Relaxed structures from a DFT study of the reaction SiCl4* → SiCl3* + Cl* on Si-terminated TaSi2(10-12) precovered with 15.7 F per nm²

They can include metastable forms and reference structures, such as a clean host or a free molecule. Learned potentials proposed many of the starting structures, and made any amorphous part.

A slab (F24Si60Ta27), relaxed in rev-vdW-DF2 with the first 45 atoms held:
111
Lattice="14.3049 0 0 -4.6427 10.6756 0 0 0 27.5" pbc="T T F"
Si 10.787 1.638 6
Si 6.519 2.264 6.038
Si -0.298 5.197 6
Si 9.74 5.822 6.038
Si 2.923 8.755 6
Si -1.344 9.381 6.038
Si 13.721 0.529 6.488
Si 2.636 4.087 6.488
Si 5.857 7.646 6.488
Ta 8.317 0.564 6.88
Si 4.068 1.101 6.86
Ta 11.538 4.123 6.88
Si 7.289 4.66 6.86
Ta 0.454 7.681 6.88
Si 10.509 8.218 6.86
Ta 0.257 3.004 7.31
Ta 3.478 6.563 7.31
Ta 6.698 10.121 7.31
Ta 1.67 0.107 7.74
Ta 4.891 3.665 7.74
Ta 8.112 7.224 7.74
Si 9.069 3.049 7.759
Si -2.015 6.607 7.759
Si 1.205 10.166 7.759
Si 12.182 1.921 8.132
Si 1.098 5.48 8.132
Si 4.319 9.038 8.132
Si 6.761 2.045 8.581
Si 2.493 2.671 8.62
Si 9.981 5.604 8.581
Si 5.714 6.229 8.62
Si -1.103 9.162 8.581
Si 8.935 9.788 8.62
Si 9.695 0.936 9.069
Si -1.389 4.494 9.069
Si 1.831 8.053 9.069
Si 0.042 1.508 9.442
Si 3.263 5.067 9.442
Si 6.483 8.625 9.442
Ta 4.291 0.971 9.461
Ta 7.512 4.53 9.461
Ta 10.733 8.088 9.461
Ta 10.536 3.411 9.891
Ta -0.548 6.97 9.891
Ta 2.672 10.528 9.891
Ta 11.933 0.498 10.281
Si 5.046 3.459 10.344
Ta 0.851 4.094 10.318
Ta 4.084 7.636 10.318
Si 8.273 6.979 10.386
Si -2.808 10.548 10.359
Si 8.166 2.337 10.72
Si 11.364 5.899 10.748
Si 0.301 9.451 10.667
Si 12.81 3.105 11.132
Si 2.751 2.464 11.215
Si 5.952 6.014 11.183
Si 1.711 6.601 11.223
Si 9.196 9.578 11.21
Si 4.927 10.198 11.285
Si 5.666 1.356 11.609
Si -2.218 8.47 11.637
Si 8.904 4.915 11.678
Ta 0.329 1.441 12.03
Si 10.357 1.923 12.016
Ta 3.549 4.856 12.022
Ta 6.761 8.459 11.982
Si -0.817 5.524 12.095
Si 2.434 8.982 12.051
Ta 3.403 0.193 12.382
Ta 6.59 3.769 12.424
Ta 9.83 7.371 12.493
Si 12.36 0.65 12.783
Ta 11.209 4.41 12.841
Ta 0.045 8.005 12.765
Ta 7.896 0.981 12.901
Si 1.08 4.269 13.026
Si 4.454 8.012 13.035
F 3.99 6.433 13.638
Si -1.059 2.982 13.735
F 7.204 10.034 13.741
Si 1.082 10.31 13.67
F 3.837 1.652 14.027
Si 7.116 6.906 14.033
Si 0.825 0.011 14.114
F 6.997 2.644 14.079
F 6.695 5.256 14.101
F 9.836 9.114 14.123
Si 3.667 3.335 14.228
Si 9.753 2.05 14.35
F 8.727 6.634 14.44
F -2.217 10.192 14.351
Si -2.839 6.949 14.514
F 1.12 7.138 14.514
F 9.807 3.708 14.632
F -1.306 7.652 14.554
Si 3.92 9.732 14.64
F 11.834 5.365 14.886
Si 1.191 5.537 15.019
F 5.467 0.005 15.229
F 2.34 3.102 15.177
F -0.893 2.775 15.33
F 4.779 3.614 15.347
F 10.81 1.597 15.456
F 6.557 7.334 15.466
F 0.45 0.41 15.607
F 2.822 9.009 15.588
F 5.168 9.843 15.648
F 2.561 5.607 15.82
F 10.966 7.45 15.944
F 0.027 5.447 16.089
